Computed values

Crystal	System	Method	Remark	Result
adsorbate-free Mo(110)	surface Mo atom (bonded to 10 Mo, and to C of the adsorbate; level with the adsorbate-free surface's top heavy atom; one of 2 alike) beside intact adsorbed thiophene, 0.89 nm⁻² coverage	r2SCAN ΔSCF on r2SCAN+rVV10 geometries	its lab check passed, but had no case like this; at best metastable, as a reacted form is lower	core-level Mo 3d5/2 binding energy (from the Fermi level, calibrated to one measured line) 227.74 eV; core-level Mo 3d5/2 binding-energy shift (relative to the substrate's own line) -0.16 eV; initial-state part of the Mo 3d5/2 shift (relative to the substrate's own line) -0.05 eV; final-state (screening) part of the Mo 3d5/2 shift (relative to the substrate's own line) -0.11 eV
sinoite (Si2N2O)	hydrogen at an interstitial site next to an aluminum-on-silicon substitution (H_i–Al_Si), charge state 0, C1 symmetry	r2SCAN	-	bond length H-N (at the defect) 1.032 Å; distance H···O (to the nearest acceptor that the defect's H faces) 2.432 Å; net spin moment 0 μB
gas-phase ion-pair formation e⁻ + WO2Me2 → WO2Me⁻ + CH3⁺ + e⁻	-	B2GP-PLYP-D3(BJ)//ωB97X-D3(BJ)	not checked against measurements	thermochemical threshold energy at 0 K 11.48 eV
isolated In⁰–Cs⁰ atom pair	best candidate found for the electronic ground state	scalar-relativistic r2SCAN	-	highest occupied orbital energy (1.4 Å apart) -3.38 eV; highest occupied orbital energy (1.5 Å apart) -3.35 eV; highest occupied orbital energy (1.6 Å apart) -3.31 eV; highest occupied orbital energy (1.8 Å apart) -3.18 eV; highest occupied orbital energy (2 Å apart) -3.04 eV; highest occupied orbital energy (2.2 Å apart) -2.90 eV
O vacancy with one H inside, in amorphous InGaO (cation ratio In:Ga = 1:2)	average of 5 sites, each coordinated by 3 Ga	HSE06	a learned potential made the glass; not checked against measurements	reaction energy per H of filling the vacancy from H2 gas (negative if favourable) (charge 0 when empty and +1 when filled, Fermi level at the conduction band minimum) -0.48 eV; reaction energy per H of filling the vacancy from H2 gas (negative if favourable) (charge +2 when empty and +1 when filled, Fermi level at the conduction band minimum) -0.51 eV
the aqueous cleavage of the Ge-Si bond of GeH2(SiH3)-SiH3 (a cluster model of SiGe) by two HF	3 further explicit waters, etchant at 1 mol/L, its parts already together, direct path with no adduct	ωB97M-V/SMD//B3LYP-D4	this method missed its lab check; the change with temperature is unreliable; ωB97M-V's barriers for Ge and SiGe are far above those from measured etch rates	Gibbs energy barrier at 80 °C (largest rise from the reactants or any minimum reached first) 187.7 kJ/mol; log10 of the Eyring rate per bond in s⁻¹ (80 °C, 1 mol/L of preassociated etchant) -14.9
gaseous Mo(C2H4)(CO)⁺	sextet, cation of: carbonyl(ethylene)molybdenum	B2GP-PLYP-D3(BJ)//ωB97X-D3(BJ)	the doublet is spin-contaminated, so the true gap may differ much; a ground state's spin is unsure	electronic energy of the doublet relative to the sextet 0.51 eV
amorphous HfO2 with 6.7 OH/nm²	reaction Ru(tmm)(CO)3 → Ru(tmm)(CO)2* + CO (Ru(tmm)(CO)3 = tricarbonyl(trimethylenemethane)ruthenium) at a full inhibitor layer of butylphosphonic acid (bound by BuPO3H2 + OH* → PC4H10O3* + H2O; 3.3 per nm²), less one molecule per cell,, supercell area of 1.19 nm²	optB88-vdW//r2SCAN+rVV10	not checked against measurements; an unconfirmed saddle; one patch of a glass that a learned potential made	transition-state energy (relative to the separated reactants) 1.05 eV; activation barrier (from the adsorbed state) 2.05 eV; shift of the transition-state energy by the inhibitor (inhibited less uninhibited surface, each at its best site) 0.47 eV